Computed values

Compound; Space group; System; Method; Remark; Work function [eV]
TcCs2Br4I2; I4/mmm; (1 0 0) slab, 3.9 Å film; PBEsol; -; 5.26
MoNbSe4; -; neutral Se monovacancy (next to 2 Mo and 1 Nb) in a sheet, 36-atom cell; PBEsol; -; 5.31
InAuZr; P6_3mc; (11-20) slab, 11.4 Å film; PBEsol; -; 4.55
IrSr2N2; I4/mmm; (0 0 1) slab, 6.2 Å film; r2SCAN+SOC; -; 1.38
BaAgSi; Immm; (100) surface, 4.5 Å film; r2SCAN+SOC; -; 2.99
CoGa2; Cmcm; (010) surface, 12.6 Å film; vdW-DF; -; 3.92
NiCoAs; F-43m; (1 1 0) slab, 3.8 Å film; r2SCAN+rVV10; -; 4.76
PtU; Cmcm; (0 0 1) slab, 4.0 Å film; LDA; -; 4.03
AlZnPdBa; R3m; (11-20) slab, 6.5 Å film; r2SCAN+SOC; -; 2.31
Co3PdNi2; P4/mmm; (101) surface, 9.8 Å film; HISS; -; 4.26
Zn6AgAu8; -; film with its surfaces parallel to the (0001) planes, about 11 Å thick (on the ordered crystal's own axes), with Pd for the outermost Au; r2SCAN; doubtful: the k-mesh, or the interpolation on it, may be too coarse; 4.68
Pt6Y2Si; R-3m; (0001) slab, 5.8 Å film; HSE06; -; 4.70
hexagonal RhB; -; (10-10) slab, 8.7 Å film; LDA; -; 4.67
TiNiSi; P-62m; (10-10) surface, 5.2 Å film; PBEsol; -; 3.66
W6V5Ta; -; film with its surfaces parallel to the (001) planes, about 13 Å thick ({110} on the underlying cubic axes), with Hf for the outermost V; r2SCAN; -; 4.88
Sc3Zn4Al2; C2/m; (001) surface, 14.5 Å film; HSE06; -; 3.75
FeMn; P-3m1; (10-10) slab, 8.5 Å film; PBEsol; doubtful; 4.75
Mo2W2Ta3; P-1; (0 0 1) slab, 11.9 Å film; PBEsol; -; 4.44
InCu3; P6_3/mmc; (0001) slab, 4.3 Å film; r2SCAN; -; 4.49
Pt3Rh2; I4/mmm; (1 1 0) slab, 7.7 Å film; HSE06; -; 5.54
Rh3V2; Immm; (0 0 1) slab, 6.9 Å film; HSE06; doubtful; 3.78
RuSn4; Ccce; (110) surface, 10.9 Å film; MVS; -; 4.46
SnHf8; I4/mmm; (1 0 1) slab, 7.8 Å film; SCAN+rVV10; -; 3.64
WSnS4; Pmmn; sheet, 1 layer; vdW-DF3-opt1; -; 6.08
Ir2RhCo3; P3m1; (11-20) surface, 5.3 Å film; PBEsol; -; 4.83
Y2Mg4Ca3; -; film with its surfaces parallel to the (0001) planes, about 10 Å thick (on the ordered crystal's own axes), with Ba for the outermost Ca; PBEsol; -; 1.89
Au2MnMg; P4/mmm; (1 1 0) slab, 9.1 Å film; BLYP; -; 3.50
Ga3Co6Fe; P2_1/m; (0 1 0) slab, 8.0 Å film; vdW-DF-cx; -; 4.75
RbCrSe2; R3m; (11-20) surface, 3.8 Å film; r2SCAN; -; 3.51
HfTaSe2Te2; C2/m; sheet, 2 layers; HISS; -; 4.58
Zn3CaGe2; C2/m; (1 0 0) slab, 21.5 Å film; r2SCAN+rVV10; -; 4.25
Nb2Ta9; C2/m; (1 0 0) slab, 7.7 Å film; HSE12; -; 3.87